| crystal | space group | case | theory | remark | mean atomic volume [Å³/atom] |
|---|---|---|---|---|---|
| CdNiBa2 | #160 | - | PET-OMat-S (machine-learned potential) | - | 40 |
| AuCuRb2C4 | #47 | P = 0.5 GPa | LDA | doubtful: it relaxed to a cell whose proportions differ from the given one's by over 8% | 23 |
| Mn2PrGeSi | #107 | - | PBEsol | - | 16 |
| Sc3AlN4 | I4/mmm | at 5 GPa | PBEsol | - | 10 |
| GaSeF | #12 | - | HSE06+D3(BJ) | - | 19 |
| BiNb6Sb | #200 | - | MS1 | - | 19 |
| Sn2PbCdS3Se | #6 | - | PBEsol | - | 24 |
| B20 AlPt | - | - | PET-OMAD-S (machine-learned potential) | - | 14 |